Simulation summary

Sr2CaP4 (space group Fdd2), (010) face, 8.6 Å film by SCAN (remark: doubtful: it includes the strain energy of another functional's geometry) -> surface energy 0.58 J/m2
Zr2NiP2 (space group P63/mmc), (11-20) face, 7.5 Å film by r²SCAN -> surface energy 2.10 J/m2
Au4Si (space group I-42m), (110) face, 4.0 Å film by PET-MAD-S 1.6 (machine-learned potential) -> surface energy 0.89 J/m2
ZrVGe (space group I4/mmm), (001) face, 7.2 Å film by r²SCAN -> surface energy 1.75 J/m2
BaZnSi (space group P63/mmc), (11-20) surface, 4.3 Å film by HSE (remark: doubtful: it includes the strain energy of another functional's geometry) -> surface energy 0.69 J/m2
Rb2CaBr4 (space group C2/m), (110) face, 8.2 Å film by r2SCAN+rVV10+SOC (remark: doubtful: it includes the strain energy of another functional's geometry) -> surface energy 0.28 J/m2
LiRhS2 (space group P-3m1), (10-10) face, 6.2 Å film by SCAN (remark: doubtful: it includes the strain energy of another functional's geometry) -> surface energy 0.98 J/m2
BaAg5Ga2 (space group Immm), (010) surface, 7.5 Å film by r2SCAN+D4 -> surface energy 0.90 J/m2